Calculated properties

| Compound | Space group | Functional | Result |
|---|---|---|---|
| LaZn2Ga | P63/mmc | r2SCAN | interband part of Im ε(ω) at a photon energy of 3 eV 15; interband part of Im ε(ω) at a photon energy of 5 eV 7.1 |
| Re6IrPd | P-6m2 | r2SCAN | interband part of Im ε(ω) at a photon energy of 0.5 eV 52; interband part of Im ε(ω) at a photon energy of 0.75 eV 55; interband part of Im ε(ω) at a photon energy of 1 eV 45; interband part of Im ε(ω) at a photon energy of 1.25 eV 34; interband part of Im ε(ω) at a photon energy of 1.5 eV 33; interband part of Im ε(ω) at a photon energy of 2 eV 28 |
| LaNi2GeP | P4/nmm | r2SCAN | interband part of Im ε(ω) at a photon energy of 0.5 eV 45; interband part of Im ε(ω) at a photon energy of 0.75 eV 31; interband part of Im ε(ω) at a photon energy of 1 eV 21; interband part of Im ε(ω) at a photon energy of 1.25 eV 17; interband part of Im ε(ω) at a photon energy of 1.5 eV 14; interband part of Im ε(ω) at a photon energy of 2 eV 13 |
| tetragonal Mo$_{5}$W$_{4}$ | I4/mmm | r2SCAN | interband part of Im ε(ω) at a photon energy of 0.5 eV 22; interband part of Im ε(ω) at a photon energy of 0.75 eV 23; interband part of Im ε(ω) at a photon energy of 1 eV 21; interband part of Im ε(ω) at a photon energy of 1.25 eV 18; interband part of Im ε(ω) at a photon energy of 1.5 eV 20; interband part of Im ε(ω) at a photon energy of 2 eV 29 |
| La2Ni4Zn5 | Fmmm | r2SCAN | interband part of Im ε(ω) at a photon energy of 3 eV 12; interband part of Im ε(ω) at a photon energy of 5 eV 5.6 |
| tetragonal CaGeRhSi$_{2}$ | I4mm | r2SCAN | interband part of Im ε(ω) at a photon energy of 3 eV 13; interband part of Im ε(ω) at a photon energy of 5 eV 7.4 |
| tetragonal B$_{4}$BaRu$_{4}$ | P4$_{2}$/n | r2SCAN | interband part of Im ε(ω) at a photon energy of 0.5 eV 44; interband part of Im ε(ω) at a photon energy of 0.75 eV 31; interband part of Im ε(ω) at a photon energy of 1 eV 27; interband part of Im ε(ω) at a photon energy of 1.25 eV 26; interband part of Im ε(ω) at a photon energy of 1.5 eV 23; interband part of Im ε(ω) at a photon energy of 2 eV 21 |
| Sc2Co2Ge | Immm | r2SCAN | interband part of Im ε(ω) at a photon energy of 3 eV 14; interband part of Im ε(ω) at a photon energy of 5 eV 8.5 |
| hexagonal C$_{15}$Nd$_{12}$Re$_{5}$ | P-62m | r2SCAN | interband part of Im ε(ω) at a photon energy of 3 eV 15; interband part of Im ε(ω) at a photon energy of 5 eV 8.6 |
| SrPt3P | P4mm | r2SCAN | interband part of Im ε(ω) at a photon energy of 0.5 eV 39; interband part of Im ε(ω) at a photon energy of 0.75 eV 27; interband part of Im ε(ω) at a photon energy of 1 eV 19; interband part of Im ε(ω) at a photon energy of 1.25 eV 25; interband part of Im ε(ω) at a photon energy of 1.5 eV 33; interband part of Im ε(ω) at a photon energy of 2 eV 18 |
| cubic Ag$_{2}$GdYb | Fm-3m | r2SCAN | interband part of Im ε(ω) at a photon energy of 3 eV 5.2; interband part of Im ε(ω) at a photon energy of 5 eV 6.5 |
| tetragonal KPRu | P4/nmm | r²SCAN+rVV10 | interband part of Im ε(ω) at a photon energy of 3 eV 6.7; interband part of Im ε(ω) at a photon energy of 5 eV 3.5 |
| tetragonal Au$_{2}$CaMg$_{4}$ | P4$_{2}$/mnm | r2SCAN | interband part of Im ε(ω) at a photon energy of 3 eV 4.9; interband part of Im ε(ω) at a photon energy of 5 eV 3.6 |
| RaAl4 | I4/mmm | r2SCAN | interband part of Im ε(ω) at a photon energy of 3 eV 18; interband part of Im ε(ω) at a photon energy of 5 eV 3.8 |
| tetragonal CmSi$_{2}$ | I4$_{1}$/amd | r2SCAN | interband part of Im ε(ω) at a photon energy of 3 eV 16; interband part of Im ε(ω) at a photon energy of 5 eV 11 |
| Ba2PdGa | R3m | r²SCAN+rVV10 | interband part of Im ε(ω) at a photon energy of 0.5 eV 43; interband part of Im ε(ω) at a photon energy of 0.75 eV 23; interband part of Im ε(ω) at a photon energy of 1 eV 23; interband part of Im ε(ω) at a photon energy of 1.25 eV 29; interband part of Im ε(ω) at a photon energy of 1.5 eV 20; interband part of Im ε(ω) at a photon energy of 2 eV 8.6 |
| orthorhombic B$_{4}$V$_{3}$Zr | Pmm2 | r2SCAN | interband part of Im ε(ω) at a photon energy of 0.5 eV 50; interband part of Im ε(ω) at a photon energy of 0.75 eV 43; interband part of Im ε(ω) at a photon energy of 1 eV 42; interband part of Im ε(ω) at a photon energy of 1.25 eV 34; interband part of Im ε(ω) at a photon energy of 1.5 eV 25; interband part of Im ε(ω) at a photon energy of 2 eV 20 |
| tetragonal AlGe$_{2}$Pd$_{7}$ | I4/mmm | r2SCAN | interband part of Im ε(ω) at a photon energy of 3 eV 10; interband part of Im ε(ω) at a photon energy of 5 eV 5.5 |
| tetragonal AgLa$_{2}$Sn | P4/mmm | r2SCAN | interband part of Im ε(ω) at a photon energy of 0.5 eV 32; interband part of Im ε(ω) at a photon energy of 0.75 eV 35; interband part of Im ε(ω) at a photon energy of 1 eV 30; interband part of Im ε(ω) at a photon energy of 1.25 eV 27; interband part of Im ε(ω) at a photon energy of 1.5 eV 23; interband part of Im ε(ω) at a photon energy of 2 eV 16 |
| Sr2RhAl3 | P63/mmc | r2SCAN | interband part of Im ε(ω) at a photon energy of 0.5 eV 43; interband part of Im ε(ω) at a photon energy of 0.75 eV 31; interband part of Im ε(ω) at a photon energy of 1 eV 25; interband part of Im ε(ω) at a photon energy of 1.25 eV 18; interband part of Im ε(ω) at a photon energy of 1.5 eV 16; interband part of Im ε(ω) at a photon energy of 2 eV 17 |
| orthorhombic MnRu$_{5}$Ti$_{6}$ | Immm | r2SCAN | interband part of Im ε(ω) at a photon energy of 3 eV 28; interband part of Im ε(ω) at a photon energy of 5 eV 13 |
| orthorhombic Ir$_{5}$Mo$_{3}$ | Amm2 | r2SCAN | interband part of Im ε(ω) at a photon energy of 3 eV 35; interband part of Im ε(ω) at a photon energy of 5 eV 14 |
| rhombohedral Ni$_{3}$Pb$_{2}$S$_{2}$ | R-3m | r2SCAN | interband part of Im ε(ω) at a photon energy of 0.5 eV 64; interband part of Im ε(ω) at a photon energy of 0.75 eV 37; interband part of Im ε(ω) at a photon energy of 1 eV 26; interband part of Im ε(ω) at a photon energy of 1.25 eV 23; interband part of Im ε(ω) at a photon energy of 1.5 eV 20; interband part of Im ε(ω) at a photon energy of 2 eV 17 |
| V3CAs | Cmcm | r2SCAN | interband part of Im ε(ω) at a photon energy of 3 eV 12; interband part of Im ε(ω) at a photon energy of 5 eV 13 |
| tetragonal BaSrZn | I4mm | r2SCAN | interband part of Im ε(ω) at a photon energy of 0.5 eV 40; interband part of Im ε(ω) at a photon energy of 0.75 eV 44; interband part of Im ε(ω) at a photon energy of 1 eV 27; interband part of Im ε(ω) at a photon energy of 1.25 eV 18; interband part of Im ε(ω) at a photon energy of 1.5 eV 14; interband part of Im ε(ω) at a photon energy of 2 eV 11 |
| tetragonal Pd$_{6}$ThY | P4/mmm | r2SCAN | interband part of Im ε(ω) at a photon energy of 0.5 eV 7.7; interband part of Im ε(ω) at a photon energy of 0.75 eV 3.8; interband part of Im ε(ω) at a photon energy of 1 eV 1.7; interband part of Im ε(ω) at a photon energy of 1.25 eV 0.76; interband part of Im ε(ω) at a photon energy of 1.5 eV 1.8; interband part of Im ε(ω) at a photon energy of 2 eV 24 |
| tetragonal Ga$_{5}$HfRu | P4/mmm | r2SCAN | interband part of Im ε(ω) at a photon energy of 3 eV 14; interband part of Im ε(ω) at a photon energy of 5 eV 10 |
| tetragonal Au$_{5}$La$_{4}$Y | P4/mmm | r2SCAN | interband part of Im ε(ω) at a photon energy of 3 eV 4.0; interband part of Im ε(ω) at a photon energy of 5 eV 9.2 |
| Tm3Ni7B2 | P63/mmc | r2SCAN | interband part of Im ε(ω) at a photon energy of 0.5 eV 44; interband part of Im ε(ω) at a photon energy of 0.75 eV 61; interband part of Im ε(ω) at a photon energy of 1 eV 53; interband part of Im ε(ω) at a photon energy of 1.25 eV 38; interband part of Im ε(ω) at a photon energy of 1.5 eV 32; interband part of Im ε(ω) at a photon energy of 2 eV 22 |
| orthorhombic InNiRhZn | Pmmm | r2SCAN | interband part of Im ε(ω) at a photon energy of 0.5 eV 74; interband part of Im ε(ω) at a photon energy of 0.75 eV 44; interband part of Im ε(ω) at a photon energy of 1 eV 28; interband part of Im ε(ω) at a photon energy of 1.25 eV 24; interband part of Im ε(ω) at a photon energy of 1.5 eV 20; interband part of Im ε(ω) at a photon energy of 2 eV 16 |
| rhombohedral AsLaTeY | R3m | r²SCAN+rVV10 | interband part of Im ε(ω) at a photon energy of 0.5 eV 8.7; interband part of Im ε(ω) at a photon energy of 0.75 eV 3.6; interband part of Im ε(ω) at a photon energy of 1 eV 9.2; interband part of Im ε(ω) at a photon energy of 1.25 eV 3.2; interband part of Im ε(ω) at a photon energy of 1.5 eV 1.8; interband part of Im ε(ω) at a photon energy of 2 eV 2.1 |
| orthorhombic Al$_{5}$La$_{2}$Pd$_{3}$ | Ibam | r2SCAN | interband part of Im ε(ω) at a photon energy of 3 eV 10; interband part of Im ε(ω) at a photon energy of 5 eV 8.1 |